| Formula | System | Theory | Remark | Result |
|---|---|---|---|---|
| aqueous Si-N scission with the HF/H3O⁺ pair as the etchant (Si(NH2)3-N(CH3)SiH3 cluster for SiCN) | 3 further explicit waters, etchant at 1 mol/L, its parts already together, associative path | ωB97M-V/SMD//B3LYP-D4 | this method missed its lab check | electronic energy of the fourth transition state relative to the separated reactants (Si-F forms) -174.0 kJ/mol; electronic energy of the fourth intermediate relative to the separated reactants (adduct) -254.2 kJ/mol; electronic energy of the sixth transition state relative to the separated reactants (H transfer) -205.8 kJ/mol; electronic energy of the sixth intermediate relative to the separated reactants (adduct) -228.0 kJ/mol |
| aqueous Si-O scission with HF as the etching species (Si(OH)F2-OSiH3 cluster for SiO2) | 1 further explicit water, etchant at 1 mol/L, associative path | ωB97M-V/SMD//B3LYP-D4 | this method missed its lab check; a structure keeps a stray imaginary mode | electronic energy of the fourth transition state relative to the separated reactants (Si-O breaks) -18.5 kJ/mol |
| SiF3-NHSi(OH)3 + H2O reaction in aqueous solution (Si–N cleavage, silicon nitride cluster model) | 3 further explicit waters, in pure water, associative path | ωB97M-V/SMD//B3LYP-D4 | this method missed its lab check; no saddle was found, so a constrained structure stands in for it | electronic energy of the fourth transition state relative to the separated reactants (Si-N breaks) -64.2 kJ/mol |
| aqueous reaction of water with the SiCN model cluster SiF3-NHCH3 that breaks the Si–N bond | 3 further explicit waters, in pure water, associative path | ωB97M-V/SMD//B3LYP-D4 | this method missed its lab check | electronic energy of the fourth transition state relative to the separated reactants (Si-N breaks) -59.8 kJ/mol; electronic energy of the product complex relative to the separated reactants -156.3 kJ/mol |